DFT results

* (0001)-oriented wurtzite-phase ZnO, surface-hydroxylated to 5.6 bridging OH groups/nm², surface O atom (bonded to 2 Zn, and to Ga of the adsorbate; 0.2 Å above the adsorbate-free surface's top heavy atom) beside the adsorbed product of the step O-GaEt2* + H2O → O-GaEt(OH)* + C2H6 (earlier: GaEt3 binds at O-H and loses Et as C2H6), surface concentration Γ = 0.92 nm⁻²: r2SCAN+rVV10 (remark: the slab has an unscreened polarization field; the product may have lower forms) shortest O-Zn bond distance 1.96 Å, longest O-Zn bond distance 2.12 Å, length of the O-Ga bond to the adsorbed species 1.81 Å